First-principles data

Q: What does r2SCAN+rVV10 give for a (010) slab of Mg3Se2Te in Cc (6.5 Å thick)?
A: The ionization potential (IP) is 6.04 eV.

Q: What does vdW-DF2 give for a (100) slab of FeRh2Pt in I-4m2 (3.8 Å thick)?
A: The WF is 5.39 eV.

Task: estimate the r²SCAN result for WRu5Al4 in P4/mmm.
Answer: DOS near EF (about ±0.2 eV) 0.705 states/eV per atom

Task: estimate the PET-OMat-S (machine-learned potential) result for neutral interstitial N in CaNi8 in I4/mmm (27 atoms per supercell, pure elements as reference).
Answer: E_f -0.45 eV

Q: What does r²SCAN give for NbMo2Pt in P42/mmc?
A: The cell length a is 5.031 Å and the lattice parameter c is 5.071 Å.

Task: estimate the vdW-DF-cx result for a Fe dopant on a Sn site in perovskite SrSnO3 in Pnma (on 1 of 8 sublattice sites).
Answer: calculated energy separation between the highest filled and lowest empty states 0.148 eV

Q: What does r2SCAN+SOC give for the (10-10) surface of VMoSi in P-62m (17.2 Å film) (remark: doubtful: it includes the strain energy of another functional's geometry)?
A: The E_surf is 2.61 J m⁻².

Task: estimate the PET-OMat-S+D3(BJ) (machine-learned potential) result for a Zn dopant on a Nb site in KNbO3 in Pm (on 1 of 8 sublattice sites).
Answer: substitutional energy 9.60 eV

Task: estimate the LDA result for a (100) slab of SrSeO3 in P21/m (12.6 Å thick).
Answer: ionization potential (IP) 5.47 eV

Task: estimate the PBEsol result for neutral interstitial C in Sc2VPt9 in P4/mmm (cell size N_atoms = 24).
Answer: DOS near EF (about ±0.4 eV) 0.616 states/eV per atom, spin polarization near the Fermi level 16.71 % and maximum site-projected spin moment 0.470 μ_B

Task: estimate the LDA result for the (101) surface of Ag3Cu7 in P4/mmm (5.6 Å film).
Answer: WF 4.81 eV

Task: estimate the HSE06 result for a (11-20) slab of TiHf2NbC4 in R3m (6.4 Å thick).
Answer: WF 3.27 eV

Task: estimate the AM05 result for a P dopant on an O site (3-fold site) in fergusonite LuNbO4 in C2/c (on 1 of 16 sublattice sites).
Answer: net spin magnetisation per cell 1 μ_B and maximum site-projected spin moment 0.275 μ_B

Q: What does DD-r2SCANH give for a neutral K-on-Fr antisite defect in Fr2KYBr6 in Fm-3m (cell size N_atoms = 40)?
A: The calculated widest DOS gap near the Fermi level EF is 6.861 eV and the calculated energy separation between the highest filled and lowest empty states is 6.861 eV.

Task: estimate the PBEsol result for AlHfNbO6 in P42nm.
Answer: compression modulus 219 GPa

Q: What does mBEEF give for a neutral missing Mg atom (site 3 of 5) in Mg14InSn in P4/mmm (cell size N_atoms = 32)?
A: The DOS near EF (about ±0.4 eV) is 0.403 states/eV per atom.

Q: What does r2SCAN+D3(BJ) give for Zr4TaS10 in C2/m?
A: The V/N is 21.9 A^3/atom.

Q: What does r²SCAN give for ordered BiSeI0.75Cl0.25 in Pm?
A: The mean I–neighbor distance (2 nearest neighbors) is 3.226 Å and the mean Cl–neighbor distance (2 nearest neighbors) is 2.912 Å.

Task: estimate the HSE06 result for Tl6Cd2BiSb in Pm (remark: doubtful: the cell and its end members may not have kept one structure).
Answer: ΔH_mix relative to Tl3CdBi (P21/m) and Tl3CdSb (P21/m) 0.124 meV atom⁻¹

Q: What does rev-vdW-DF2 give for a Ba dopant on a Cs site in Cs2CaF4 in I4/mmm (on 1 of 10 sublattice sites) (remark: doubtful: it includes the strain energy of another functional's geometry)?
A: The substitutional energy is 0.79 eV.

Task: estimate the PET-MAD-S 1.6 (machine-learned potential) result for InHf2Zr3N4 in C2/m.
Answer: polycrystalline transverse sound velocity 2.941 km/s and Debye temperature (elastic) 398.8 K

Q: What does r²SCAN give for a Si dopant on a Ge site in YGeS in I4/mmm (on 1 of 10 sublattice sites)?
A: The DOS near EF (about ±0.4 eV) is 0.331 states/eV per atom.

Task: estimate the SOGGA result for a (110) slab of RhPt2Ni2Al5 in P4/mmm (8.3 Å thick) (remark: doubtful: it includes the strain energy of another functional's geometry).
Answer: E_surf 1.74 J m⁻²

Task: estimate the HSE06 result for BaPtAl2 in R3m.
Answer: calculated band gap 0.00 eV

Task: estimate the r²SCAN result for a Ge dopant on a Sb site in SbTeSe in C2/m (on 1 of 12 sublattice sites).
Answer: cell length a 14.30 Å, lattice parameter b 4.170 Å, lattice parameter c 6.927 Å, ⟨d⟩ from the doped site to its 6 NNs 2.900 Å and ΔV/V (per-atom volumes) -1.744 %

Task: estimate the r2SCAN+D4 result for a (110) slab of Au4Cu in I4/mmm (8.1 Å thick).
Answer: WF 4.99 eV

Q: What does PBEsol give for BaMgY2O5 in Immm?
A: The V/N is 13.5 A^3/atom.

Task: estimate the HSE06 result for a Fe dopant on a Co site (9-fold site) in Co5Sn7 in I4mm (on 1 of 15 sublattice sites).
Answer: substitutional energy 1.43 eV

Q: What does r²SCAN give for a (010) slab of LaCrOSe2 in C2/m (7.7 Å thick)?
A: The EA is 3.54 eV.

Task: estimate the PBEsol result for Ti3TaW4 in Cmm2.
Answer: minimum optical phonon frequency ω_min at the Γ point (imaginary modes negative) 34.19 cm^-1

Task: estimate the r2SCAN+rVV10 result for a B dopant on an O site in CaC2-type BaO2 (on 1 of 16 sublattice sites).
Answer: net spin magnetisation per cell 0.969 μ_B and maximum site-projected spin moment 0.079 μ_B

Q: What does PBEsol give for a neutral S self-interstitial in TiSn3S7Se in R3m (cell size N_atoms = 24) (remark: doubtful: the cell, or its vacuum, may be too small for this result)?
A: The calculated energy separation between the highest filled and lowest empty states is 0.081 eV.